Simulation summary

an adlayer of dmbd on Al/Ru-terminated RuAl(110), 1.01 nm² cell, dmbd: 2,3-dimethylbutadiene; r2SCAN+rVV10//rev-vdW-DF2 (remark: not checked against measurements; at best metastable in rev-vdW-DF2; a forced packing, past saturation; the slab's lower magnetic state isn't used); average chemisorption or physisorption energy per adsorbate at 4.9 per nm², negative if bound -0.09 eV
AlCl adsorbed on Rh(100), in-plane cell area 1.16 nm²; rev-vdW-DF2 (remark: not checked against measurements); average chemisorption or physisorption energy per adsorbate at 0.9 per nm², negative if bound -3.78 eV; average chemisorption or physisorption energy per adsorbate at 6.9 per nm², negative if bound -3.93 eV; average chemisorption or physisorption energy per adsorbate at 8.6 per nm², negative if bound -3.82 eV; average chemisorption or physisorption energy per adsorbate at 10.3 per nm², negative if bound -3.66 eV; average chemisorption or physisorption energy per adsorbate at 11.2 per nm², negative if bound -3.42 eV